Calculated properties

Within HSE06 on r2SCAN geometries, an O atom (neighbours Ga at 1.80 Å (which has 3 O), Zn at 1.93 Å (4 O), In at 2.18 Å (6 O); 4.39 Å from the defect) at an O vacancy holding one H (charge 0; as H on metal; the missing O was bonded to 1 In and 2 Ga; nearest metals Ga at 1.9 Å, In at 2.1 Å, Ga at 2.6 Å, Zn at 2.7 Å and In at 3.3 Å) in a-In–Ga–Zn–O with cation ratio In:Ga:Zn = 1:2:1 (remark: not checked against measurements; a learned potential made the glass; this form is never the stable one in HSE06) is found to have a ¹⁷O Fermi contact term of -24.0 MHz, a ¹⁷O hyperfine coupling A_xx (smallest-magnitude principal value) of -16.6 MHz, a principal ¹⁷O HFCC (middle in magnitude) of -16.9 MHz and a ¹⁷O HFC tensor principal value of greatest magnitude of -38.5 MHz. Within LAK on r2SCAN geometries, an O atom (neighbours Zn at 1.97 Å (which has 3 O), Zn at 2.06 Å (4 O), In at 2.13 Å (5 O), In at 2.28 Å (5 O); 5.88 Å from the defect) at an O vacancy (charge +1; the missing O was bonded to 2 In, 1 Ga and 1 Zn; nearest metals Ga at 1.9 Å, Zn at 2.4 Å, In at 2.7 Å, In at 2.8 Å and Zn at 3.4 Å) in InGaZnO₄ (amorphous, low density, 4.75 g/cm³) (remark: not checked against measurements; a learned potential made the glass; this form is never the stable one in HSE06) is found to have a ¹⁷O Fermi contact term of -57.7 MHz, a ¹⁷O hyperfine coupling A_xx (smallest-magnitude principal value) of -43.7 MHz, a principal ¹⁷O HFCC (middle in magnitude) of -44.1 MHz and a ¹⁷O HFC tensor principal value of greatest magnitude of -85.4 MHz.